First-principles data

clean copper (111) surface, reaction Hf(NMe2)4 → Hf(NMe2)3* + NMe2* (Hf(NMe2)4 = tetrakis(dimethylamido)hafnium) at a full inhibitor layer of iodoethane (bound by EtI → C2H5* + I*; 2.7 per nm²), simulation cell cross-section 1.48 nm² by r²SCAN+rVV10 (remark: an unconfirmed saddle; the inhibitors move aside, over an unknown barrier) => Bader atomic charge of the Cu atom taking part in the reaction, at the transition state 0.21 e, Bader atomic charge of the Hf atom taking part in the reaction, at the transition state 2.33 e, Bader atomic charge of the N atom taking part in the reaction, at the transition state -1.15 e